Simulation summary

Ca2SnPbAsP [#99], (001) in-plane biaxial strain of +2% by HISS → computed E_g 0.0 eV
C6H11AuCl2S3 [#19], [001] axis strained uniaxially by -1% by DD-RSH-CAM → computed E_g 6.3 eV
Mg5Ag6Ga [#71] by HSE06 → computed E_g 0.0 eV
HfZrTiSe6 [#149], +1.5% equibiaxial strain in (0001), other strain components zero by HSE06+D3 → computed E_g 0.9 eV
Mo2B [#140], in the Mn2B lattice by PBEsol → computed E_g 0.0 eV
Ca2PbCl6 [#162] by rev-vdW-DF2 → computed E_g 3.9 eV
AgLi2InF6 [#146], in the NaLi2InF6 lattice by HSE06 → computed E_g 4.0 eV
KPdF3 [Pm-3m] by AM05 → computed E_g 0.0 eV